crystal & symmetry & system & theory & remark & work function [eV] & experiment \\
\hline
nickel germanide & - & (100) thin film, thickness t ≈ 8 Å & PBEsol & - & 4.7 & - \\
Ti$_4$AgCu intermetallic & P4/mmm, #123 & (110) facet, 8.2 Å thick & PBEsol & - & 4.0 & - \\
tungsten chromium silicide WCr$_2$Si$_6$ & C222, #21 & (001) facet, 12.8 Å thick & PBE & doubtful & 4.3 & - \\
gallium(010) & Cmce, #64 & 15.3 Å thick & PBE & - & 4.6 & Ga (Cmce): work function = 4.35 eV (polycrystal, 273 K, photoemission) \\
CoFe intermetallic & Cmme, #67 & (110) facet, 9.1 Å thick & WC & - & 4.1 & - \\
AuCuSn$_8$ intermetallic & C222, #21 & (010) facet, 17.4 Å thick & PW91 & - & 3.9 & - \\
B20 nickel monosilicide(001) & P2$_1$3, #198 & 8.9 Å thick & vdW-DF2 & - & 4.7 & NiSi (Pnma): work function = 4.84 eV (approximate value) \\
ZnAl2S4 & R3m & sheet, 1 layer & revPBE+D3(BJ) & doubtful & 3.0 & - \\
MgAg2 & Immm & (001) surface, 17.7 Å film & r2SCAN & - & 4.1 & - \\
W2Mo & I4/mmm & (001) surface, 18.9 Å film & PBEsol & - & 4.2 & - \\
dhcp potassium(10-10) & - & 12.2 Å thick & PBE & - & 2.4 & K (bcc, Im-3m): work function = 2.15 eV (thermionic) \\
NiAs-type SnCu(10-10) & - & 3.6 Å thick & PBEsol & doubtful & 4.4 & - \\
IrCoGeSi(001) & P2$_1$, #4 & 14.1 Å thick & r2SCAN & - & 4.7 & - \\
hafnium oxide Hf$_3$O$_8$ & Cmmm, #65 & (010) facet, 11.2 Å thick & PBE & - & 6.8 & - \\
AgCuNiSn & F-43m & (110) surface, 8.9 Å film & r2SCAN & - & 4.4 & - \\
ZrCrRu2 & P4/mmm & (110) surface, 4.5 Å film & PBE & - & 4.1 & - \\
β-cobalt aluminide(110) & - & 9.9 Å thick & r2SCAN & - & 4.9 & - \\
niobium vanadium nitride NbVN$_2$ & P-6m2, #187 & (11-20) facet, 7.2 Å thick & PBE & - & 4.0 & - \\
dicopper antimonide(100) & P4/nmm, #129 & 10.1 Å thick & WC & - & 4.6 & - \\
MnZnPd$_2$ intermetallic & Pmmm, #47 & (110) facet, 9.0 Å thick & RPBE & - & 4.4 & - \\
D022 VAl3 & I4/mmm & (100) surface, 7.5 Å film & vdW-DF & - & 4.2 & - \\
manganese cobalt phosphide MnCoP & Pnma, #62 & (010) facet, 6.8 Å thick & r2SCAN & doubtful & 4.5 & - \\
ZrSnS$_2$Te$_2$ & - & free-standing 2D crystal & PBEsol & - & 5.4 & - \\
hcp technetium(10-10) & P6$_3$/mmc, #194 & 11.8 Å thick & r2SCAN+rVV10 & - & 4.6 & Tc (P63/mmc): work function = 4.88 eV (polycrystal) \\